Relaxed structures from a DFT study of interstitial As in Bi3SbTe6 (R-3m)

They can include metastable forms and reference structures, such as a clean host or a free molecule. Learned potentials proposed many of the starting structures, and made any amorphous part.

A periodic cell (1 As, 36 Bi, 12 Sb and 72 Te atoms, charge -1), relaxed in r2SCAN+rVV10:
121
Lattice="-4.3691 -12.6126 10.4233 -13.1074 2.5225 10.4233 -13.1074 -2.5225 -10.4233" pbc="T T T"
Te -15.308 -3.861 -6.664
Te -10.845 -3.665 -6.642
Te -13.106 -2.512 -3.774
Te -17.475 -2.567 -3.706
Te -8.741 -2.592 -3.695
Te -10.829 -6.24 -3.62
Te -15.416 -6.142 -3.616
Bi -15.329 -8.853 -2.03
Bi -19.696 -1.283 -2.029
Bi -15.294 -1.261 -2.017
Bi -10.942 -1.263 -2.013
Bi -6.552 -1.276 -2.017
Sb -8.748 -5.061 -1.914
Sb -17.488 -5.002 -1.926
Bi -13.119 -4.999 -1.947
Te -19.664 -11.346 0.024
Te -15.29 -11.309 -0.014
Te -17.436 -7.576 -0.011
Te -13.101 -7.561 0.035
Te -8.785 -7.604 0.005
Te -17.503 -0.018 0.032
Te -13.116 0.003 0.043
Te -8.742 0.005 0.04
Te -19.721 -3.755 0.102
Te -15.3 -3.757 0.072
Te -10.908 -3.762 0.068
Te -6.529 -3.754 0.053
Te -21.85 -0.086 0.102
Sb -17.481 -10.086 2.026
Sb -21.79 -2.49 2.013
Sb -4.349 -2.514 2.01
Bi -19.653 -13.884 2.067
Bi -15.258 -13.814 2.063
Bi -21.858 -10.074 2.055
Bi -13.107 -10.093 2.071
Bi -19.598 -6.307 2.064
Bi -15.294 -6.296 2.076
Bi -10.926 -6.296 2.075
Bi -6.656 -6.299 2.068
Bi -23.939 -6.206 2.052
Bi -26.081 -2.467 2.071
Bi -17.482 -2.527 2.09
Sb -13.095 -2.498 2.072
Bi -8.712 -2.511 2.099
Te -24.153 -8.821 3.732
Te -4.477 -5.016 3.663
Te -21.841 -12.602 3.827
Te -17.486 -12.533 3.761
Te -19.613 -8.888 3.765
Te -15.362 -8.868 3.772
Te -10.879 -8.869 3.786
Te -6.625 -8.87 3.778
Te -21.728 -5.061 3.772
Te -13.119 -4.985 3.791
As -25.139 -4.42 3.831
Te -19.741 -1.309 3.807
Te -15.252 -1.292 3.799
Te -10.977 -1.278 3.8
Te -6.471 -1.28 3.787
Te -13.109 -12.598 3.856
Te -17.478 -5.06 3.859
Te -8.767 -5.04 3.873
Te -27.256 -5.67 4.425
Te -21.916 -7.615 6.583
Te -13.106 -7.568 6.619
Te -4.314 -7.526 6.562
Te -17.486 0.006 6.632
Te -8.732 0.004 6.593
Te -24.117 -11.358 6.698
Te -19.621 -11.338 6.675
Te -15.355 -11.324 6.692
Te -10.86 -11.318 6.689
Te -6.604 -11.308 6.668
Te -17.486 -7.646 6.671
Te -8.722 -7.623 6.663
Te -10.965 -3.752 6.673
Te -19.736 -3.74 6.711
Te -15.236 -3.74 6.69
Te -6.442 -3.729 6.691
Te -13.107 -0.042 6.675
Te -26.184 -7.799 6.799
Bi -19.725 -6.354 8.328
Bi -21.873 -10.108 8.368
Sb -17.509 -10.095 8.419
Bi -13.121 -10.08 8.389
Sb -8.739 -10.09 8.406
Bi -4.366 -10.07 8.368
Bi -24.025 -6.357 8.443
Bi -15.292 -6.307 8.394
Bi -10.92 -6.318 8.396
Bi -6.536 -6.311 8.37
Bi -17.48 -2.515 8.407
Sb -13.1 -2.513 8.425
Bi -8.734 -2.522 8.358
Bi -15.3 1.27 8.403
Bi -10.925 1.266 8.358
Sb -26.195 -10.141 8.5
Te -17.614 -5.115 10.348
Te -8.73 -12.594 10.437
Te -4.36 -12.518 10.357
Te -19.731 -8.873 10.4
Te -15.328 -8.848 10.409
Te -10.919 -8.83 10.425
Te -8.664 -5.08 10.357
Te -13.106 -5.032 10.42
Te -15.261 -1.253 10.443
Te -10.9 -1.253 10.366
Te -24.03 -8.863 10.474
Bi -15.46 -3.88 12.316
Sb -13.109 -7.553 12.422
Bi -24.042 -11.355 12.512
Bi -19.668 -11.358 12.486
Bi -15.292 -11.336 12.495
Bi -10.9 -11.331 12.508
Bi -17.544 -7.659 12.455
Sb -21.849 -7.572 12.489
Te -15.348 -6.428 14.069
Te -21.859 -10.034 14.213
Te -13.115 -10.012 14.19
Te -17.505 -10.112 14.269
Te -15.208 -8.768 17.113

A periodic cell (1 As, 36 Bi, 12 Sb and 72 Te atoms, charge -1), relaxed in r2SCAN+rVV10:
121
Lattice="-4.3691 -12.6126 10.4233 -13.1074 2.5225 10.4233 -13.1074 -2.5225 -10.4233" pbc="T T T"
Te -15.355 -3.848 -6.668
Te -13.088 -2.524 -3.852
Te -15.327 -6.276 -3.767
Te -17.441 -2.574 -3.768
Te -8.723 -2.603 -3.785
Sb -8.739 -5.065 -2.053
Bi -13.093 -5.031 -2.083
Bi -19.68 -1.284 -2.069
Bi -15.254 -1.269 -2.056
Bi -10.925 -1.262 -2.084
Bi -15.19 -8.834 -2.044
Sb -17.412 -4.975 -2.003
Bi -6.572 -1.354 -2.033
Te -10.911 -3.756 -0.056
Te -15.3 -11.378 -0.031
Te -21.844 -7.588 0.016
Te -13.048 -7.534 0.001
Te -19.632 -3.775 0.007
Te -6.552 -3.845 0.012
Te -15.207 -3.748 0.034
Te -21.851 -0.016 -0.045
Te -17.464 -0.011 -0.045
Te -17.317 -7.491 0.101
Te -4.38 -0.137 0.108
Bi -19.67 -13.893 2.038
Bi -15.274 -13.87 2.016
Bi -21.857 -10.123 2.038
Sb -17.466 -10.088 1.998
Bi -13.094 -10.091 1.968
Bi -24.059 -6.303 2.037
Bi -19.624 -6.306 2.034
Bi -10.893 -6.263 1.967
Bi -6.541 -6.295 2.038
Bi -26.214 -2.547 2.045
Sb -21.831 -2.527 2.005
Bi -17.442 -2.536 2.027
Sb -13.071 -2.502 2.016
Bi -8.749 -2.495 1.975
Sb -4.37 -2.531 2.015
Bi -15.232 -6.267 2.105
Te -10.826 -8.896 3.595
Te -17.47 -12.564 3.727
Te -19.604 -8.875 3.736
Te -15.322 -8.879 3.734
Te -21.842 -4.987 3.733
Te -8.769 -4.928 3.706
Te -23.974 -1.304 3.734
Te -19.712 -1.296 3.722
Te -15.214 -1.286 3.737
Te -10.947 -1.265 3.746
Te -21.845 -12.637 3.828
Te -13.097 -12.617 3.761
Te -24.11 -8.87 3.758
Te -26.229 -5.056 3.837
Te -4.431 -5.058 3.812
Te -17.455 -5.034 3.823
Te -13.018 -4.936 3.767
Te -6.514 -1.343 3.755
Te -7.646 -7.072 6.105
Te -24.097 -11.344 6.623
Te -19.576 -11.337 6.623
Te -15.32 -11.325 6.595
Te -26.193 -7.644 6.622
Te -21.83 -7.571 6.557
Te -17.457 -7.621 6.623
Te -13.195 -7.514 6.608
Te -23.958 -3.751 6.635
Te -19.697 -3.746 6.646
Te -17.466 -0.016 6.6
Te -8.735 -0.029 6.592
Te -10.903 -11.487 6.672
Te -6.669 -11.277 6.684
As -9.79 -8.272 6.71
Te -4.245 -7.522 6.727
Te -10.929 -3.797 6.698
Te -15.211 -3.739 6.666
Te -13.12 -0.079 6.676
Te -6.381 -3.693 6.799
Bi -21.854 -10.107 8.315
Bi -13.154 -10.113 8.349
Bi -24.003 -6.327 8.342
Bi -19.668 -6.321 8.337
Bi -10.929 1.235 8.342
Sb -8.906 -10.181 8.406
Sb -26.246 -10.127 8.353
Sb -17.469 -10.106 8.351
Bi -4.404 -10.088 8.384
Bi -11.012 -6.399 8.409
Bi -15.327 -6.316 8.373
Bi -17.464 -2.522 8.369
Sb -13.099 -2.549 8.411
Bi -8.739 -2.53 8.4
Bi -15.326 1.266 8.37
Bi -6.356 -6.203 8.577
Te -24.068 -8.877 10.322
Te -19.63 -8.879 10.318
Te -15.253 -8.853 10.346
Te -17.443 -12.603 10.386
Te -13.101 -12.563 10.352
Te -6.588 -8.849 10.428
Te -21.839 -5.062 10.364
Te -17.502 -5.043 10.425
Te -15.288 -1.276 10.417
Te -10.918 -1.27 10.423
Te -13.11 2.498 10.416
Te -10.967 -8.858 10.494
Te -13.175 -5.021 10.495
Sb -21.834 -7.618 12.262
Bi -24.032 -11.359 12.422
Bi -19.634 -11.359 12.433
Bi -17.448 -7.628 12.373
Bi -10.913 -11.372 12.508
Bi -15.283 -11.347 12.466
Sb -13.122 -7.557 12.469
Bi -15.302 -3.784 12.501
Te -19.72 -6.5 13.988
Te -21.85 -10.041 14.097
Te -17.482 -10.111 14.203
Te -13.126 -10.037 14.194
Te -15.299 -6.369 14.181
Te -15.277 -8.82 17.057

A periodic cell (1 As, 18 Bi, 6 Sb and 36 Te atoms, charge -1), relaxed in r2SCAN+rVV10 with forces of up to 0.12 eV/Å left:
61
Lattice="-4.3691 -2.5225 -10.4233 8.7383 5.045 -10.4233 0 -15.1351 0" pbc="T T T"
Te 4.37 2.397 -20.831
Sb 4.413 -7.592 -18.797
Bi 4.413 -0.11 -18.82
Te 4.4 -10.051 -17.099
Te 2.254 -6.333 -17.094
Te 4.423 -2.619 -17.059
Te 2.18 1.181 -17.139
Te 2.313 -8.798 -14.252
Te 0.018 -5.037 -14.316
Te 2.128 -1.18 -14.279
Te 4.44 2.516 -14.344
Te 0.002 -12.695 -14.231
Te 6.564 -8.785 -14.165
Te 4.413 -5.1 -14.223
Te 6.674 -1.313 -14.231
Bi 2.244 -11.374 -12.555
Bi 0.054 -7.596 -12.553
Bi 2.2 -3.738 -12.6
Bi 4.433 0.003 -12.589
Sb 0.048 -15.102 -12.457
Bi -2.11 -11.356 -12.458
Sb 4.417 -7.562 -12.492
Bi -2.139 -3.831 -12.489
Bi 6.61 3.743 -12.543
Bi 6.526 -3.782 -12.375
Te 2.202 -6.145 -10.578
Te 6.707 1.156 -10.601
Te 2.238 1.253 -10.551
Te 0.112 -10.101 -10.492
Te 4.415 -10.129 -10.494
Te -2.135 -6.382 -10.468
Te 0.025 -2.469 -10.493
Te -2.094 -13.866 -10.365
Te -4.285 -10.128 -10.439
Te 6.501 -6.322 -10.391
Te 4.32 -2.465 -10.438
Bi 2.281 -8.604 -8.633
Sb -0.029 -4.978 -8.509
Bi 6.632 -1.346 -8.46
Sb 4.531 2.428 -8.517
Bi -2.121 -8.899 -8.416
Bi 6.57 -8.844 -8.391
Bi 4.383 -5.013 -8.393
Bi -2.191 -1.288 -8.414
Bi 2.167 -1.274 -8.419
Bi 0.322 -12.686 -8.212
Te 0.068 -7.352 -6.831
Te 4.5 -0.042 -6.766
Te -2.245 -11.457 -6.711
Te 4.409 -7.519 -6.67
Te -2.121 -3.863 -6.699
Te 2.114 -3.797 -6.713
As 2.689 -12.682 -6.612
Te -0.074 -0.132 -6.602
Te 1.547 -10.332 -6.395
Te 2.219 -6.354 -3.839
Te 0.053 -2.656 -3.811
Te 2.158 -13.862 -3.636
Te -0.078 -10.152 -3.531
Sb 0.055 -5.087 -2.068
Bi 0.02 -12.653 -1.814

A periodic cell (36 Bi, 12 Sb and 72 Te atoms), relaxed in r2SCAN+rVV10:
120
Lattice="-4.3691 -12.6126 10.4233 -13.1074 2.5225 10.4233 -13.1074 -2.5225 -10.4233" pbc="T T T"
Te -13.111 -2.52 -10.404
Te -15.358 -3.824 -6.652
Te -15.342 -6.27 -3.775
Te -17.464 -2.586 -3.77
Te -8.707 -2.567 -3.758
Te -13.083 -2.512 -3.841
Bi -15.306 -8.848 -2.073
Bi -13.102 -5.036 -2.076
Bi -19.68 -1.27 -2.067
Bi -15.275 -1.271 -2.071
Bi -10.924 -1.268 -2.062
Sb -17.491 -5.059 -2.045
Sb -8.735 -5.051 -2.047
Bi -6.551 -1.27 -2.012
Te -19.663 -11.35 0.023
Te -15.292 -11.352 -0.022
Te -21.845 -7.566 0.02
Te -17.47 -7.573 -0.016
Te -13.097 -7.573 -0.041
Te -24.033 -3.781 0.015
Te -19.658 -3.784 -0.016
Te -15.281 -3.785 -0.032
Te -10.917 -3.783 -0.023
Te -6.554 -3.783 0.017
Te -8.747 -0.002 0.023
Te -4.375 0.002 0.035
Bi -15.269 -13.86 2.034
Sb -17.461 -10.086 2.008
Bi -13.097 -10.103 2.016
Bi -19.633 -6.292 2.034
Bi -15.285 -6.295 2.022
Bi -10.904 -6.299 2.022
Sb -21.829 -2.514 2.008
Bi -17.458 -2.528 2.02
Sb -13.099 -2.517 1.994
Sb -4.375 -2.52 2.033
Bi -19.666 -13.862 2.073
Bi -21.838 -10.097 2.069
Bi -24.036 -6.29 2.062
Bi -6.564 -6.301 2.05
Bi -26.213 -2.529 2.065
Bi -8.744 -2.535 2.055
Te -19.59 -8.859 3.748
Te -15.338 -8.865 3.73
Te -10.867 -8.878 3.718
Te -6.64 -8.875 3.74
Te -21.835 -4.976 3.745
Te -13.109 -4.988 3.731
Te -23.963 -1.29 3.746
Te -19.711 -1.293 3.727
Te -15.238 -1.301 3.726
Te -21.852 -12.615 3.845
Te -13.095 -12.611 3.797
Te -17.468 -12.547 3.75
Te -24.099 -8.863 3.769
Te -8.754 -5.058 3.815
Te -26.221 -5.048 3.835
Te -17.465 -5.042 3.798
Te -4.394 -4.998 3.763
Te -11.004 -1.306 3.752
Te -6.526 -1.309 3.771
Te -24.079 -11.315 6.646
Te -19.569 -11.308 6.649
Te -26.204 -7.631 6.644
Te -21.817 -7.559 6.572
Te -13.092 -7.568 6.623
Te -4.383 -7.573 6.602
Te -23.941 -3.741 6.641
Te -19.678 -3.742 6.65
Te -17.474 0.009 6.617
Te -8.746 -0.004 6.604
Te -15.315 -11.303 6.666
Te -10.856 -11.311 6.697
Te -6.623 -11.319 6.695
Te -17.442 -7.621 6.667
Te -8.746 -7.632 6.697
Te -10.979 -3.756 6.688
Te -6.506 -3.756 6.677
Te -15.221 -3.748 6.686
Te -13.111 -0.06 6.686
Bi -21.836 -10.08 8.343
Bi -24.008 -6.317 8.345
Bi -19.664 -6.313 8.35
Sb -26.22 -10.095 8.376
Sb -17.468 -10.094 8.389
Bi -13.107 -10.084 8.402
Sb -8.759 -10.093 8.425
Bi -4.388 -10.083 8.384
Bi -15.276 -6.321 8.389
Bi -10.943 -6.321 8.409
Bi -6.555 -6.328 8.391
Bi -17.479 -2.51 8.38
Sb -13.112 -2.53 8.415
Bi -8.754 -2.512 8.39
Bi -15.318 1.248 8.396
Bi -10.925 1.25 8.383
Te -26.214 -12.613 10.405
Te -21.841 -12.613 10.387
Te -17.469 -12.613 10.409
Te -24.021 -8.829 10.382
Te -19.653 -8.825 10.39
Te -15.293 -8.83 10.436
Te -21.836 -5.051 10.39
Te -17.475 -5.046 10.428
Te -13.11 -5.04 10.447
Te -10.925 -8.828 10.455
Te -15.299 -1.259 10.45
Bi -24.034 -11.339 12.439
Bi -19.648 -11.339 12.444
Sb -21.842 -7.57 12.41
Bi -15.31 -11.342 12.488
Bi -10.92 -11.345 12.5
Bi -17.477 -7.576 12.472
Sb -13.112 -7.567 12.469
Bi -15.286 -3.774 12.482
Te -21.858 -10.028 14.143
Te -17.499 -10.1 14.242
Te -13.135 -10.036 14.201
Te -15.261 -6.346 14.19
Te -15.246 -8.795 17.095

A periodic cell (1 As, 36 Bi, 12 Sb and 72 Te atoms, charge +1), relaxed in r2SCAN+rVV10:
121
Lattice="-4.3691 -12.6126 10.4233 -13.1074 2.5225 10.4233 -13.1074 -2.5225 -10.4233" pbc="T T T"
Te -15.35 -3.806 -6.64
Te -15.364 -6.285 -3.764
Te -13.092 -2.511 -3.814
Te -17.492 -2.595 -3.746
Te -8.714 -2.54 -3.725
Bi -15.306 -8.854 -2.065
Sb -17.511 -5.072 -2.065
Bi -13.092 -5.051 -2.099
Sb -8.722 -5.044 -2.089
Bi -19.686 -1.258 -2.054
Bi -15.281 -1.266 -2.058
Bi -10.927 -1.273 -2.042
Bi -6.618 -1.225 -1.891
Te -10.752 -3.906 -0.17
Te -13.076 -7.589 -0.069
Te -15.293 -11.352 -0.017
Te -19.669 -11.345 0.037
Te -21.836 -7.555 0.039
Te -17.477 -7.576 -0.021
Te -24.042 -3.777 0.033
Te -19.641 -3.772 0.003
Te -15.273 -3.801 0.006
Te -17.488 -15.116 0.054
Te -6.579 -3.77 0.076
Te -13.127 -0.072 0.053
Sb -13.017 -2.81 1.76
Bi -10.797 -6.43 1.909
Bi -15.274 -13.855 2.043
Sb -17.474 -10.095 1.995
Bi -13.106 -10.11 1.991
Bi -15.307 -6.381 1.977
Bi -19.624 -6.291 2.036
Bi -8.693 -2.589 2.006
Sb -21.851 -2.51 2
Bi -17.524 -2.509 2.013
Bi -19.679 -13.851 2.098
Bi -21.84 -10.09 2.077
Bi -24.033 -6.292 2.073
Bi -6.539 -6.324 2.07
Bi -26.226 -2.521 2.077
Sb -4.38 -2.502 2.068
Te -12.974 -5.203 3.597
Te -17.45 -12.521 3.743
Te -19.566 -8.851 3.737
Te -15.33 -8.889 3.711
Te -10.836 -8.889 3.682
Te -6.643 -8.874 3.741
Te -21.813 -4.958 3.732
Te -23.946 -1.278 3.739
Te -19.739 -1.275 3.7
Te -21.857 -12.596 3.848
Te -13.084 -12.591 3.776
Te -24.091 -8.854 3.767
Te -8.746 -5.085 3.775
Te -26.211 -5.039 3.827
Te -17.403 -5.038 3.76
Te -4.385 -4.978 3.771
Te -6.549 -1.303 3.77
Te -11.021 -1.236 3.803
Te -15.812 -0.788 3.979
As -13.618 -2.175 4.302
Te -21.812 -7.573 6.565
Te -4.407 -7.586 6.636
Te -19.596 -3.766 6.581
Te -23.941 -3.745 6.632
Te -24.097 -11.313 6.677
Te -19.57 -11.327 6.681
Te -15.315 -11.323 6.711
Te -17.39 -7.698 6.683
Te -26.21 -7.644 6.672
Te -13.092 -7.579 6.683
Te -8.772 -7.644 6.733
Te -6.526 -3.757 6.704
Te -8.784 0.007 6.656
Te -10.869 -11.318 6.762
Te -6.669 -11.326 6.752
Te -15.232 -3.739 6.752
Te -11.032 -3.738 6.761
Te -13.184 -0.02 6.825
Te -17.598 0.079 6.816
Bi -21.833 -10.068 8.35
Bi -23.984 -6.311 8.339
Bi -19.617 -6.279 8.26
Sb -26.223 -10.085 8.401
Sb -17.458 -10.117 8.41
Bi -13.105 -10.081 8.447
Bi -4.399 -10.084 8.406
Bi -15.274 -6.349 8.443
Bi -6.572 -6.337 8.415
Bi -17.492 -2.533 8.399
Bi -8.775 -2.503 8.414
Bi -10.927 1.286 8.442
Sb -8.77 -10.083 8.47
Bi -10.947 -6.315 8.451
Sb -13.131 -2.503 8.527
Bi -15.364 1.299 8.521
Te -21.744 -5.063 10.312
Te -26.213 -12.605 10.421
Te -21.845 -12.602 10.387
Te -24.015 -8.82 10.375
Te -19.635 -8.777 10.365
Te -17.472 -5.044 10.433
Te -13.19 -12.58 10.526
Te -8.786 -12.575 10.526
Te -15.306 -8.82 10.459
Te -10.941 -8.815 10.49
Te -13.118 -5.038 10.476
Te -15.333 -1.247 10.499
Bi -19.676 -11.19 12.328
Bi -24.045 -11.312 12.415
Sb -21.839 -7.546 12.37
Bi -15.376 -11.307 12.496
Bi -10.961 -11.323 12.534
Sb -13.118 -7.558 12.489
Bi -17.477 -7.549 12.487
Bi -15.293 -3.774 12.499
Te -21.865 -9.944 14.085
Te -17.557 -10.049 14.233
Te -13.168 -9.996 14.211
Te -15.255 -6.332 14.201
Te -15.266 -8.799 17.135

A periodic cell (1 As, 36 Bi, 12 Sb and 72 Te atoms, charge +1), relaxed in r2SCAN+rVV10:
121
Lattice="-4.3691 -12.6126 10.4233 -13.1074 2.5225 10.4233 -13.1074 -2.5225 -10.4233" pbc="T T T"
Te -13.105 -2.518 -10.401
Te -15.346 -3.819 -6.648
Te -8.694 -2.582 -3.766
Te -13.098 -2.515 -3.83
Te -15.334 -6.264 -3.742
Te -17.464 -2.573 -3.737
Sb -8.704 -5.088 -2.088
Bi -13.092 -5.04 -2.061
Bi -15.282 -1.256 -2.056
Bi -10.907 -1.257 -2.106
Bi -15.312 -8.841 -2.037
Sb -17.467 -5.042 -2.011
Bi -19.679 -1.267 -2.027
Bi -6.558 -1.246 -1.987
Te -10.735 -3.877 -0.128
Te -15.296 -11.353 0.008
Te -21.854 -7.57 0.013
Te -17.501 -7.575 -0.006
Te -13.102 -7.557 0
Te -8.729 -7.558 0.01
Te -24.037 -3.787 0.011
Te -19.684 -3.802 -0.006
Te -6.522 -3.808 0.009
Te -15.201 -3.734 0.049
Te -21.852 -0.003 0.013
Te -17.467 0 0.004
Te -8.757 -0.002 0.042
Te -4.371 0.006 0.028
Sb -12.774 -2.344 1.591
Sb -17.482 -10.101 2.024
Bi -13.109 -10.1 2.034
Bi -15.363 -6.333 2
Bi -10.873 -6.332 2.043
Bi -17.541 -2.565 1.994
Sb -21.859 -2.519 2.033
Bi -8.592 -2.54 2.018
Sb -4.328 -2.521 2.047
Bi -19.666 -13.862 2.065
Bi -15.277 -13.858 2.061
Bi -21.843 -10.098 2.064
Bi -24.037 -6.294 2.064
Bi -19.669 -6.308 2.057
Bi -6.547 -6.297 2.077
Bi -26.207 -2.528 2.068
Te -15.371 -8.876 3.728
Te -10.865 -8.872 3.745
Te -19.74 -1.309 3.728
Te -10.814 -1.206 3.659
Te -21.846 -12.612 3.841
Te -17.481 -12.551 3.769
Te -13.106 -12.607 3.823
Te -24.091 -8.858 3.774
Te -19.613 -8.868 3.765
Te -6.624 -8.869 3.769
Te -17.501 -5.055 3.813
Te -26.22 -5.046 3.838
Te -21.86 -4.989 3.772
Te -8.735 -5.042 3.829
Te -4.364 -4.988 3.779
Te -23.977 -1.289 3.772
Te -6.465 -1.293 3.782
Te -13.21 -5.366 3.938
Te -15.685 -1.166 3.967
As -13.405 -2.639 4.159
Te -21.84 -7.565 6.609
Te -17.449 -7.562 6.607
Te -4.368 -7.566 6.612
Te -23.948 -3.756 6.646
Te -19.615 -3.771 6.589
Te -8.728 0.007 6.621
Te -24.081 -11.316 6.684
Te -19.598 -11.302 6.653
Te -15.323 -11.284 6.656
Te -10.869 -11.318 6.695
Te -6.613 -11.321 6.687
Te -26.211 -7.628 6.684
Te -13.104 -7.616 6.681
Te -8.748 -7.634 6.679
Te -10.982 -3.757 6.692
Te -6.463 -3.732 6.696
Te -13.113 -0.059 6.699
Te -17.527 0.037 6.701
Te -15.242 -3.753 6.751
Sb -17.491 -10.045 8.337
Bi -19.649 -6.295 8.331
Sb -26.23 -10.099 8.409
Bi -21.851 -10.079 8.383
Bi -13.096 -10.097 8.427
Sb -8.747 -10.097 8.418
Bi -4.381 -10.085 8.383
Bi -24.025 -6.319 8.379
Bi -15.29 -6.317 8.413
Bi -10.938 -6.325 8.408
Bi -6.564 -6.329 8.373
Bi -17.487 -2.519 8.416
Bi -8.753 -2.521 8.376
Bi -15.311 1.265 8.416
Bi -10.919 1.253 8.389
Sb -13.104 -2.516 8.456
Te -17.469 -12.441 10.339
Te -24.024 -8.825 10.421
Te -19.648 -8.827 10.432
Te -15.299 -8.792 10.431
Te -10.923 -8.83 10.449
Te -6.568 -8.834 10.431
Te -17.485 -5.053 10.441
Te -13.108 -5.043 10.438
Te -15.284 -1.262 10.442
Bi -15.239 -11.215 12.448
Sb -21.83 -7.553 12.431
Bi -24.045 -11.34 12.459
Bi -19.67 -11.289 12.479
Bi -10.897 -11.332 12.487
Bi -17.468 -7.564 12.501
Sb -13.089 -7.53 12.471
Bi -15.274 -3.771 12.489
Te -21.866 -10.013 14.169
Te -13.091 -9.994 14.209
Te -15.241 -6.331 14.203
Te -17.48 -10.089 14.255
Te -15.234 -8.793 17.105

A periodic cell (1 As, 36 Bi, 12 Sb and 72 Te atoms, charge +1), relaxed in r2SCAN+rVV10:
121
Lattice="-4.3691 -12.6126 10.4233 -13.1074 2.5225 10.4233 -13.1074 -2.5225 -10.4233" pbc="T T T"
Te -13.107 -2.52 -10.404
Te -15.338 -3.813 -6.674
Te -13.102 -2.52 -3.802
Te -15.349 -6.268 -3.719
Te -17.471 -2.59 -3.715
Te -8.706 -2.587 -3.739
Sb -8.703 -5.08 -2.071
Bi -13.091 -5.043 -2.053
Bi -10.906 -1.257 -2.092
Bi -15.309 -8.841 -2.028
Sb -17.467 -5.043 -1.997
Bi -19.677 -1.265 -2.022
Bi -15.283 -1.255 -2.049
Bi -6.558 -1.247 -1.972
Te -10.739 -3.875 -0.114
Te -15.297 -11.353 0.005
Te -17.497 -7.578 -0.008
Te -13.101 -7.56 -0.003
Te -8.74 -7.552 0.02
Te -19.683 -3.798 -0.008
Te -6.515 -3.812 0.007
Te -21.85 -0.003 0.007
Te -8.759 -0.002 0.048
Te -4.372 0.008 0.032
Te -15.191 -3.727 0.058
Sb -12.775 -2.342 1.571
Bi -15.278 -13.862 2.045
Sb -17.485 -10.102 2.001
Bi -13.113 -10.102 2.021
Bi -19.666 -6.31 2.04
Bi -15.353 -6.338 1.99
Bi -10.88 -6.332 2.033
Bi -17.541 -2.559 1.985
Sb -21.861 -2.519 2.009
Bi -8.586 -2.549 2.005
Sb -4.332 -2.52 2.027
Bi -19.665 -13.861 2.053
Bi -21.841 -10.098 2.051
Bi -24.037 -6.293 2.052
Bi -6.549 -6.303 2.067
Bi -26.208 -2.531 2.052
Te -10.813 -1.208 3.624
Te -17.47 -12.536 3.738
Te -24.084 -8.854 3.749
Te -19.596 -8.865 3.739
Te -15.371 -8.877 3.707
Te -10.856 -8.869 3.719
Te -6.623 -8.867 3.75
Te -21.842 -4.972 3.74
Te -23.963 -1.292 3.742
Te -19.745 -1.306 3.706
Te -21.84 -12.607 3.816
Te -13.096 -12.602 3.793
Te -17.48 -5.051 3.769
Te -26.211 -5.042 3.813
Te -8.73 -5.042 3.805
Te -4.357 -4.971 3.751
Te -6.45 -1.294 3.756
Te -13.2 -5.358 3.92
Te -15.688 -1.152 3.951
As -13.411 -2.63 4.15
Te -21.844 -7.566 6.635
Te -4.378 -7.575 6.639
Te -19.628 -3.783 6.636
Te -8.744 -0.001 6.643
Te -24.094 -11.314 6.708
Te -19.604 -11.3 6.681
Te -15.333 -11.292 6.682
Te -10.869 -11.321 6.725
Te -6.626 -11.322 6.712
Te -26.216 -7.641 6.705
Te -17.46 -7.574 6.655
Te -13.115 -7.624 6.693
Te -8.751 -7.645 6.707
Te -23.956 -3.763 6.673
Te -10.997 -3.759 6.719
Te -6.47 -3.737 6.724
Te -13.125 -0.073 6.726
Te -17.539 0.032 6.716
Te -15.232 -3.75 6.752
Sb -26.225 -10.094 8.424
Bi -21.851 -10.075 8.397
Bi -13.097 -10.094 8.439
Sb -8.742 -10.095 8.437
Bi -4.381 -10.085 8.398
Sb -17.483 -10.044 8.353
Bi -24.024 -6.319 8.393
Bi -19.648 -6.295 8.35
Bi -15.278 -6.305 8.418
Bi -10.936 -6.325 8.416
Bi -6.561 -6.329 8.391
Bi -17.474 -2.519 8.415
Bi -8.754 -2.517 8.39
Bi -15.312 1.266 8.425
Bi -10.918 1.255 8.401
Sb -13.102 -2.517 8.472
Te -21.839 -12.611 10.422
Te -17.47 -12.45 10.356
Te -24.025 -8.825 10.424
Te -19.651 -8.84 10.445
Te -15.301 -8.789 10.43
Te -6.566 -8.834 10.431
Te -17.48 -5.051 10.442
Te -13.106 -5.042 10.441
Te -8.748 -5.048 10.434
Te -15.285 -1.262 10.444
Te -10.929 -1.264 10.431
Te -10.922 -8.832 10.45
Bi -24.046 -11.341 12.447
Bi -15.244 -11.207 12.438
Sb -21.834 -7.554 12.416
Bi -19.678 -11.293 12.473
Bi -10.902 -11.333 12.479
Bi -17.475 -7.564 12.492
Sb -13.091 -7.533 12.452
Bi -15.277 -3.774 12.479
Te -17.48 -10.084 14.235
Te -21.861 -9.998 14.15
Te -13.089 -9.98 14.183
Te -15.226 -6.332 14.176
Te -15.239 -8.796 17.13
